Simulation summary

[DD-PBE0 on HSE06 geometries] hafnia (Pca2_1), Ta–Mg defect pair (Ta(Hf)–Mg(Hf)), charge 0, spin 1/2, about C1 symmetry, nucleus: O with 2 Hf at 1.99 to 2.08 Å and 1 Mg at 2.14 Å, 2.66 Å from the atom with the most spin (remark: this charge is never the stable one; the electron may be partly the host's own): a_iso(¹⁷O) = -6.34 MHz, anisotropic ¹⁷O hyperfine coupling constant b (A∥ = a + 2b) = -7.20 MHz, electric quadrupole interaction constant eQV_zz/h of O-17 = -1.10 MHz, net unpaired spin inside the atomic Voronoi polyhedron = 0.040 electrons
[DFT-HSE06] θ-Al2O3 (C2/m), N on O's site next to a vacancy of Al, charge -3, spin 1/2, on the Al site with 4 O at a mean 1.77 Å and the O site with 3 Al at a mean 1.83 Å, about Cs symmetry, nucleus: O with 4 Al at 1.78 to 2.06 Å, 2.56 Å from the atom with the most spin: a_iso(¹⁷O) = -12.4 MHz, anisotropic ¹⁷O hyperfine coupling constant b (A∥ = a + 2b) = -3.39 MHz, electric quadrupole interaction constant eQV_zz/h of O-17 = -0.99 MHz, EFG asymmetry (Vxx − Vyy)/Vzz = 0.23, net unpaired spin inside the atomic Voronoi polyhedron = 0.019 electrons, Ns↑ − Ns↓ in the atom's PAW sphere = 0.002 electrons